Simulation summary

r2SCAN+U+rVV10 run on cubic V3Zn2O8 (space group P4332) finished: largest atomic moment = 0.82 μB, magnetisation = 0.25 T, lead of parallel spins over the best other order = 3 meV per magnetic atom
r²SCAN run on orthorhombic AlIr3FeLi (space group Amm2) finished: largest atomic moment = 3.21 μB, magnetisation = 0.00 T, size of the spin polarisation at Fermi level = 0.00 %, lead of parallel spins over the best other order = -131 meV per magnetic atom
r²SCAN run on orthorhombic TcZrN3 (space group Cmcm) finished: shear modulus = 134 GPa, Young's modulus = 345 GPa
r²SCAN run on monoclinic GeSi2N4 (space group P21/m) finished: shear modulus = 114 GPa, Young's modulus = 294 GPa
r2SCAN+U+rVV10 run on triclinic PbFe7(SO4)8(OH)7·H2O (space group P1) finished: density = 3.61 g/cm³, energy above competing phases = 21 meV/atom
r²SCAN run on triclinic Bi7La7CaTeO32 (space group P1) finished: formation energy = -2.1 eV/atom
r²SCAN run on cubic Zr3UC4 (space group I4132) finished: formation energy = -0.8 eV/atom
the study of a defect (r2SCAN+rVV10, against HSE06's band edges, with one trapped carrier's self-interaction removed) run on trigonal Sn4HfMg3I18 (space group P3), In dopant on a Sn site (In(Sn)) finished: dopant's formation energy in mid-gap = 0.29 eV
r²SCAN run on tetragonal VMn4N5 (space group I-4) finished: magnetic moment = 0.0 μB/atom
PBEsol run on trigonal Bi2Rh(0001) slab (space group P31m) finished: surface energy = 0.3 J/m2
HSE06 run on orthorhombic BeCdSe2 (space group Pna21) finished: theoretical band gap = 2.8 eV
optB86b-vdW run on monoclinic Ga3Te2S (space group C2/m) finished: formation energy = -0.4 eV/atom
DD-r2SCANH with spin-orbit coupling run on rhombohedral W2Ba3O9 (space group R-3c) finished: excess of the least direct gap over the band gap by DD-r2SCANH = 0.04 eV
r²SCAN run on cubic W3PbCs2O12 (space group P4332) finished: volume = 16 Å³/atom
r²SCAN run on cubic Sn7Zr24PoO64 (space group P-43m) finished: density = 6.51 g/cm³, energy above competing phases = 56 meV/atom, cohesive energy = 6.75 eV/atom
r²SCAN run on monoclinic In14Cd9GeS32 (space group C2/m), neutral vacancy on the In sublattice (V(In)) finished: change of the net moment by a vacancy = 1 μB
r2SCANh run on triclinic Al8In8Cu16GeS31 (space group P1) finished: formation energy = -0.8 eV/atom
r2SCANh run on GaAl4Cr2V5O18 (space group P-1) finished: theoretical least direct gap = 1.75 eV, energy above competing phases = 28 meV/atom
PBEsol run on LaV3O9 (space group Pna21) finished: magnetic moment = 0.0 μB/atom
r2SCAN+rVV10 run on monoclinic SnZn2O2 (space group P2/m) finished: volume = 15 Å³/atom
HSE06 run on SrLaCuTe3 (space group Pnma) finished: theoretical band gap = 1.4 eV
r²SCAN run on tetragonal Zr2Sb (space group I4/mmm) finished: volume = 23 Å³/atom
r²SCAN run on Rb2CdO2 (space group P2/c) finished: density = 4.66 g/cm³, cohesive energy = 2.86 eV/atom
r²SCAN run on tetragonal SnIn2AcBa4O10 (space group P4/mmm) finished: magnetic moment = 0.0 μB/atom